Relaxed structures from a DFT study of these cases:
- H in place of one Cu atom in the top plane of the Cu(110) surface; H sits at the side of the vacancy
- H in place of one Cu atom 1.2 Å below the Cu(110) surface; H sits at the side of the vacancy
- H in place of one Cu atom 2.5 Å below the Cu(110) surface; H sits at the side of the vacancy
- H in place of one Cu atom 3.7 Å below the Cu(110) surface; H sits at the side of the vacancy

They can include metastable forms, forms that only their symmetry keeps from distorting, and reference structures, such as a clean host or a free molecule. Many lattices were held, and may come from another functional. Learned potentials proposed many of the starting structures, and made any amorphous part.

A slab (53 Cu and 1 H atoms), relaxed in rev-vdW-DF2 with the first 18 atoms held:
54
Lattice="7.6515 0 0 -2.5505 7.2139 0 0 0 23.7" pbc="T T F"
Cu 0 0 5.5
Cu 3.401 1.202 5.5
Cu -0.85 2.405 5.5
Cu 2.551 3.607 5.5
Cu -1.7 4.809 5.5
Cu 1.7 6.012 5.5
Cu 5.526 0.601 6.775
Cu 1.275 1.803 6.775
Cu 4.676 3.006 6.775
Cu 0.425 4.208 6.775
Cu 3.826 5.41 6.775
Cu -0.425 6.613 6.775
Cu 0 0 8.05
Cu 3.401 1.202 8.05
Cu -0.85 2.405 8.05
Cu 2.551 3.607 8.05
Cu -1.7 4.809 8.05
Cu 1.7 6.012 8.05
Cu 5.527 0.601 9.334
Cu 1.276 1.803 9.327
Cu 4.675 3.005 9.323
Cu 0.426 4.208 9.32
Cu 3.826 5.412 9.334
Cu -0.427 6.611 9.325
Cu -0.001 0.002 10.615
Cu 3.405 1.2 10.607
Cu 6.8 2.401 10.607
Cu 2.552 3.608 10.607
Cu 5.949 4.807 10.603
Cu 1.701 6.011 10.596
Cu 5.535 0.594 11.907
Cu 1.281 1.803 11.886
Cu 4.679 3.003 11.877
Cu 0.414 4.198 11.874
Cu 3.831 5.419 11.904
Cu -0.432 6.615 11.875
Cu 5.936 4.821 13.148
Cu 1.696 6.005 13.114
Cu 0.013 0 13.206
Cu 3.417 1.198 13.155
Cu 6.802 2.385 13.154
Cu 2.563 3.618 13.151
Cu 1.266 1.784 14.438
Cu 0.437 4.215 14.431
Cu -0.435 6.615 14.436
Cu 5.578 0.604 14.518
Cu 4.686 3.011 14.468
Cu 3.861 5.43 14.521
Cu 3.384 1.21 15.608
Cu -0.818 2.451 15.608
Cu 2.528 3.575 15.613
Cu -1.641 4.796 15.606
Cu 1.677 6.011 15.595
H 3.296 6.57 15.729

A slab (53 Cu and 1 H atoms), relaxed in rev-vdW-DF2 with the first 18 atoms held:
54
Lattice="7.6515 0 0 -2.5505 7.2139 0 0 0 23.7" pbc="T T F"
Cu 0 0 5.5
Cu 3.401 1.202 5.5
Cu -0.85 2.405 5.5
Cu 2.551 3.607 5.5
Cu -1.7 4.809 5.5
Cu 1.7 6.012 5.5
Cu 5.526 0.601 6.775
Cu 1.275 1.803 6.775
Cu 4.676 3.006 6.775
Cu 0.425 4.208 6.775
Cu 3.826 5.41 6.775
Cu -0.425 6.613 6.775
Cu 0 0 8.05
Cu 3.401 1.202 8.05
Cu -0.85 2.405 8.05
Cu 2.551 3.607 8.05
Cu -1.7 4.809 8.05
Cu 1.7 6.012 8.05
Cu 5.529 0.602 9.325
Cu 1.276 1.803 9.325
Cu 4.674 3.005 9.323
Cu 0.428 4.21 9.329
Cu 3.825 5.411 9.324
Cu -0.426 6.61 9.334
Cu 0.005 0 10.617
Cu 3.402 1.197 10.607
Cu -0.849 2.409 10.608
Cu 2.548 3.608 10.603
Cu -1.699 4.806 10.596
Cu 1.7 6.014 10.601
Cu 5.541 0.602 11.88
Cu 1.274 1.798 11.876
Cu 4.67 2.998 11.878
Cu 0.419 4.209 11.896
Cu 3.834 5.418 11.871
Cu -0.429 6.612 11.905
Cu 2.549 3.612 13.144
Cu 5.937 4.819 13.126
Cu 1.712 6.005 13.127
Cu 0.013 0.001 13.235
Cu 3.397 1.192 13.153
Cu -0.84 2.392 13.152
Cu 5.54 0.569 14.436
Cu 4.695 3.008 14.432
Cu 1.285 1.8 14.462
Cu 0.434 4.18 14.485
Cu 3.839 5.424 14.457
Cu -0.456 6.63 14.494
Cu 3.452 1.23 15.611
Cu 6.785 2.347 15.594
Cu 2.605 3.608 15.61
Cu 5.956 4.756 15.597
Cu 1.689 6.013 15.605
H -0.084 5.485 15.824

A slab (53 Cu and 1 H atoms), relaxed in rev-vdW-DF2 with the first 18 atoms held:
54
Lattice="7.6515 0 0 -2.5505 7.2139 0 0 0 23.7" pbc="T T F"
Cu 0 0 5.5
Cu 3.401 1.202 5.5
Cu -0.85 2.405 5.5
Cu 2.551 3.607 5.5
Cu -1.7 4.809 5.5
Cu 1.7 6.012 5.5
Cu 5.526 0.601 6.775
Cu 1.275 1.803 6.775
Cu 4.676 3.006 6.775
Cu 0.425 4.208 6.775
Cu 3.826 5.41 6.775
Cu -0.425 6.613 6.775
Cu 0 0 8.05
Cu 3.401 1.202 8.05
Cu -0.85 2.405 8.05
Cu 2.551 3.607 8.05
Cu -1.7 4.809 8.05
Cu 1.7 6.012 8.05
Cu 5.528 0.601 9.341
Cu 1.275 1.804 9.327
Cu 4.675 3.006 9.321
Cu 0.428 4.208 9.321
Cu 3.827 5.412 9.326
Cu -0.427 6.613 9.325
Cu 7.649 0.004 10.624
Cu 3.405 1.203 10.603
Cu 6.797 2.402 10.607
Cu 2.553 3.606 10.607
Cu -1.697 4.81 10.601
Cu 1.699 6.014 10.603
Cu 5.531 0.601 11.931
Cu 1.268 1.801 11.884
Cu 4.683 3.008 11.877
Cu 0.422 4.2 11.876
Cu 3.83 5.417 11.879
Cu -0.43 6.624 11.878
Cu 3.402 1.214 13.146
Cu 2.55 3.607 13.14
Cu -1.698 4.825 13.132
Cu 1.705 6.015 13.138
Cu 7.643 0.004 13.236
Cu -0.836 2.393 13.166
Cu 4.689 3.03 14.444
Cu 0.444 4.241 14.449
Cu 3.836 5.409 14.437
Cu -0.446 6.629 14.424
Cu 5.596 0.613 14.548
Cu 1.283 1.784 14.468
Cu 3.43 1.211 15.631
Cu -0.81 2.49 15.614
Cu 2.545 3.599 15.599
Cu -1.685 4.831 15.582
Cu 1.696 6.015 15.627
H 4.846 0.324 16.141

A slab (53 Cu and 1 H atoms), relaxed in rev-vdW-DF2 with the first 18 atoms held:
54
Lattice="7.6515 0 0 -2.5505 7.2139 0 0 0 23.7" pbc="T T F"
Cu 0 0 5.5
Cu 3.401 1.202 5.5
Cu -0.85 2.405 5.5
Cu 2.551 3.607 5.5
Cu -1.7 4.809 5.5
Cu 1.7 6.012 5.5
Cu 5.526 0.601 6.775
Cu 1.275 1.803 6.775
Cu 4.676 3.006 6.775
Cu 0.425 4.208 6.775
Cu 3.826 5.41 6.775
Cu -0.425 6.613 6.775
Cu 0 0 8.05
Cu 3.401 1.202 8.05
Cu -0.85 2.405 8.05
Cu 2.551 3.607 8.05
Cu -1.7 4.809 8.05
Cu 1.7 6.012 8.05
Cu 5.527 0.603 9.329
Cu 1.276 1.804 9.328
Cu 4.676 3.007 9.331
Cu 0.426 4.209 9.332
Cu 3.825 5.407 9.329
Cu -0.426 6.612 9.333
Cu 3.4 1.2 10.611
Cu -0.848 2.414 10.622
Cu 2.548 3.608 10.619
Cu -1.699 4.806 10.61
Cu 1.7 6.01 10.607
Cu -2.549 7.212 10.605
Cu 5.537 0.606 11.887
Cu 1.27 1.808 11.881
Cu 4.669 2.998 11.897
Cu 0.424 4.21 11.922
Cu 3.826 5.407 11.884
Cu -0.418 6.603 11.903
Cu 5.948 4.799 13.138
Cu 1.719 6 13.139
Cu 3.408 1.197 13.16
Cu -0.851 2.419 13.173
Cu 2.531 3.61 13.168
Cu -2.544 7.202 13.155
Cu 1.27 1.804 14.429
Cu 5.519 0.558 14.477
Cu 4.698 3.013 14.496
Cu 3.835 5.378 14.501
Cu -0.414 6.604 14.46
Cu 3.399 1.208 15.619
Cu -0.817 2.362 15.607
Cu 2.508 3.565 15.6
Cu -1.532 4.76 15.573
Cu 1.629 5.904 15.582
Cu -2.541 7.199 15.616
H -0.061 5.633 15.921

A slab (53 Cu and 1 H atoms), relaxed in rev-vdW-DF2 with the first 18 atoms held:
54
Lattice="7.6515 0 0 -2.5505 7.2139 0 0 0 23.7" pbc="T T F"
Cu 0 0 5.5
Cu 3.401 1.202 5.5
Cu -0.85 2.405 5.5
Cu 2.551 3.607 5.5
Cu -1.7 4.809 5.5
Cu 1.7 6.012 5.5
Cu 5.526 0.601 6.775
Cu 1.275 1.803 6.775
Cu 4.676 3.006 6.775
Cu 0.425 4.208 6.775
Cu 3.826 5.41 6.775
Cu -0.425 6.613 6.775
Cu 0 0 8.05
Cu 3.401 1.202 8.05
Cu -0.85 2.405 8.05
Cu 2.551 3.607 8.05
Cu -1.7 4.809 8.05
Cu 1.7 6.012 8.05
Cu 5.519 0.6 9.318
Cu 1.281 1.801 9.316
Cu 4.674 3.004 9.329
Cu 0.426 4.21 9.328
Cu 3.829 5.414 9.327
Cu -0.428 6.616 9.33
Cu 3.398 1.211 10.608
Cu 6.795 2.416 10.593
Cu 2.534 3.606 10.598
Cu 5.947 4.817 10.608
Cu 1.712 6.023 10.6
Cu -2.542 7.199 10.623
Cu 5.528 0.598 11.898
Cu 1.278 1.805 11.899
Cu 4.669 3.035 11.886
Cu 0.41 4.235 11.883
Cu 3.819 5.419 11.879
Cu -0.429 6.625 11.879
H 7.254 1.112 12.006
Cu 3.399 1.231 13.142
Cu 2.532 3.631 13.141
Cu -1.723 4.875 13.141
Cu 1.691 6.038 13.138
Cu -0.851 2.411 13.171
Cu 3.8 5.447 14.412
Cu -0.433 6.657 14.415
Cu 5.49 0.633 14.453
Cu 1.287 1.856 14.453
Cu 4.673 3.049 14.451
Cu 0.4 4.24 14.45
Cu 7.637 0.039 15.421
Cu 3.381 1.245 15.617
Cu 6.793 2.425 15.612
Cu 2.546 3.657 15.62
Cu -1.723 4.873 15.595
Cu 1.681 6.042 15.604

A slab (53 Cu and 1 H atoms), relaxed in rev-vdW-DF2 with the first 18 atoms held:
54
Lattice="7.6515 0 0 -2.5505 7.2139 0 0 0 23.7" pbc="T T F"
Cu 0 0 5.5
Cu 3.401 1.202 5.5
Cu -0.85 2.405 5.5
Cu 2.551 3.607 5.5
Cu -1.7 4.809 5.5
Cu 1.7 6.012 5.5
Cu 5.526 0.601 6.775
Cu 1.275 1.803 6.775
Cu 4.676 3.006 6.775
Cu 0.425 4.208 6.775
Cu 3.826 5.41 6.775
Cu -0.425 6.613 6.775
Cu 0 0 8.05
Cu 3.401 1.202 8.05
Cu -0.85 2.405 8.05
Cu 2.551 3.607 8.05
Cu -1.7 4.809 8.05
Cu 1.7 6.012 8.05
Cu 5.536 0.598 9.328
Cu 1.271 1.804 9.316
Cu 4.67 3.005 9.318
Cu 0.427 4.209 9.327
Cu 3.827 5.417 9.333
Cu -0.422 6.61 9.322
Cu 3.404 1.207 10.593
Cu 6.793 2.408 10.597
Cu 2.545 3.595 10.603
Cu 5.945 4.799 10.597
Cu 1.699 6.017 10.607
Cu 5.087 7.211 10.633
Cu 5.527 0.601 11.884
Cu 1.266 1.803 11.9
Cu 4.686 3.011 11.883
Cu 0.414 4.207 11.884
Cu 3.822 5.41 11.883
Cu -0.434 6.604 11.892
H 0.657 0.232 12.202
Cu 3.416 1.214 13.145
Cu 2.548 3.603 13.141
Cu 1.696 6.017 13.136
Cu 6.803 2.384 13.152
Cu 5.936 4.836 13.152
Cu 5.52 0.601 14.423
Cu 3.813 5.41 14.414
Cu 1.292 1.822 14.456
Cu 4.685 3.015 14.459
Cu 0.419 4.21 14.454
Cu -0.408 6.617 14.451
Cu 7.649 0.003 15.433
Cu 3.406 1.21 15.611
Cu 6.803 2.389 15.605
Cu 2.561 3.618 15.622
Cu 5.94 4.83 15.604
Cu 1.717 6.015 15.607

A slab (53 Cu and 1 H atoms), relaxed in rev-vdW-DF2 with the first 18 atoms held:
54
Lattice="7.6515 0 0 -2.5505 7.2139 0 0 0 23.7" pbc="T T F"
Cu 0 0 5.5
Cu 3.401 1.202 5.5
Cu -0.85 2.405 5.5
Cu 2.551 3.607 5.5
Cu -1.7 4.809 5.5
Cu 1.7 6.012 5.5
Cu 5.526 0.601 6.775
Cu 1.275 1.803 6.775
Cu 4.676 3.006 6.775
Cu 0.425 4.208 6.775
Cu 3.826 5.41 6.775
Cu -0.425 6.613 6.775
Cu 0 0 8.05
Cu 3.401 1.202 8.05
Cu -0.85 2.405 8.05
Cu 2.551 3.607 8.05
Cu -1.7 4.809 8.05
Cu 1.7 6.012 8.05
Cu 5.533 0.611 9.328
Cu 1.286 1.782 9.332
Cu 4.674 3.012 9.336
Cu 0.42 4.22 9.321
Cu 3.814 5.412 9.325
Cu -0.429 6.618 9.332
Cu 7.645 0.01 10.611
Cu 3.39 1.216 10.612
Cu 6.802 2.395 10.629
Cu 2.565 3.611 10.63
Cu 5.94 4.833 10.609
Cu 1.692 6.04 10.609
H 0.876 2.959 10.653
Cu 5.517 0.63 11.89
Cu 4.676 3.025 11.888
Cu 0.421 4.22 11.908
Cu 3.81 5.434 11.892
Cu -0.446 6.667 11.872
Cu 0.003 0.057 13.123
Cu 3.354 1.245 13.121
Cu -1.702 4.847 13.145
Cu 1.677 6.045 13.145
Cu -0.851 2.433 13.152
Cu 2.543 3.629 13.154
Cu 1.26 1.845 14.421
Cu -0.44 6.657 14.444
Cu 5.51 0.636 14.452
Cu 4.66 3.045 14.464
Cu 0.417 4.24 14.455
Cu 3.818 5.449 14.465
Cu -0.005 0.043 15.599
Cu 3.382 1.239 15.594
Cu -0.862 2.441 15.611
Cu 2.531 3.642 15.618
Cu -1.703 4.852 15.619
Cu 1.681 6.048 15.619

A slab (53 Cu and 1 H atoms), relaxed in rev-vdW-DF2 with the first 18 atoms held:
54
Lattice="7.6515 0 0 -2.5505 7.2139 0 0 0 23.7" pbc="T T F"
Cu 0 0 5.5
Cu 3.401 1.202 5.5
Cu -0.85 2.405 5.5
Cu 2.551 3.607 5.5
Cu -1.7 4.809 5.5
Cu 1.7 6.012 5.5
Cu 5.526 0.601 6.775
Cu 1.275 1.803 6.775
Cu 4.676 3.006 6.775
Cu 0.425 4.208 6.775
Cu 3.826 5.41 6.775
Cu -0.425 6.613 6.775
Cu 0 0 8.05
Cu 3.401 1.202 8.05
Cu -0.85 2.405 8.05
Cu 2.551 3.607 8.05
Cu -1.7 4.809 8.05
Cu 1.7 6.012 8.05
Cu 5.525 0.598 9.326
Cu 1.275 1.804 9.347
Cu 4.672 3.004 9.322
Cu 0.43 4.202 9.321
Cu 3.831 5.414 9.322
Cu -0.43 6.622 9.32
Cu 0.015 0.016 10.608
Cu 3.37 1.204 10.605
Cu -0.833 2.394 10.585
Cu 2.552 3.594 10.586
Cu -1.689 4.808 10.595
Cu 1.69 6.009 10.598
Cu 0.435 4.185 11.849
Cu 5.532 0.598 11.859
Cu 4.685 2.991 11.859
Cu 3.821 5.399 11.864
Cu -0.434 6.63 11.865
Cu 3.395 1.181 13.111
Cu -0.837 2.367 13.111
H 0.88 2.927 13.131
Cu 2.57 3.579 13.114
Cu -1.697 4.805 13.124
Cu 1.698 6.007 13.125
Cu -2.537 7.202 13.114
Cu 5.544 0.579 14.43
Cu 4.684 2.983 14.42
Cu 3.827 5.387 14.437
Cu -0.418 6.589 14.435
Cu 1.294 1.758 14.467
Cu 0.432 4.19 14.476
Cu 3.427 1.18 15.585
Cu 6.787 2.372 15.611
Cu 2.582 3.586 15.615
Cu 5.951 4.779 15.598
Cu 1.718 5.992 15.597
Cu 5.101 7.181 15.589
